Calculations on W replacing Bi (site 1 of 6) in Bi2TeSe (No. 156) (5.56% W substitution) with rev-vdW-DF2 yield a length of lattice vector a of 4.349 Å, a lattice parameter c of 23.24 Å, an average distance from the dopant site to its 6 nearest neighbors of 2.668 Å and a relative change in volume per atom of -1.645 %.
Calculations on the (010) surface of Mo2C (Pbcn) (6.1 Å film) with DFT (PBE) yield an electronic DOS in a window of about ±0.2 eV centered on the Fermi energy of 0.781 states/eV per atom.